At the r2SCAN+D4 level, ThPI (Pmmn) shows a V/N of 38.5 Å3/atom.
At the r2SCAN+rVV10 level, Ca1 Cl2 (P42/nmc, #137) shows a total magnetic moment per atom of 0.00 Bohr magnetons per atom.
According to HSE06, Pb2ZrTiO6 (I4mm) has a calculated direct band gap of 3.86 eV.
At the HSE06 level, Au3 In1 O6 Sc2 (P63/mcm, #193) shows a calculated direct band gap of 2.67 eV.
At the DD-r2SCANH with spin-orbit coupling level, WSeBr4 (Cc) shows an excess of the smallest direct bandgap over the fundamental bandgap at the DD-r2SCANH level of 0.06 eV.
According to r²SCAN, columbite-type ZnV2O6 has an orientationally averaged coefficient of linear thermal expansion αL at room temperature from fully quasiharmonic r²SCAN calculations of 10.3 ppm/°C, a fraction of the positive contribution to thermal expansion canceled by modes with negative Grüneisen parameters at room temperature (r2SCAN) of 0.0 % and an absolute difference between the r2SCAN mean linear thermal expansion coefficient at room temperature and 17 × 10⁻⁶/K of 7.3 ppm/°C.
At the r²SCAN level, Mn1 Pd1 Si1 (P-62m, #189) shows a theoretical density of 7.34 g/cc, a decomposition energy (negative if stable) of 1 meV/atom, a cohesive energy Ec of 4.53 eV atom⁻¹ and an electronic DOS g(EF) of 0.22 per eV per atom.
At the r²SCAN level, Ir1 Li1 Se2 (P-3m1, #164) shows a V/N of 18.1 Å3/atom.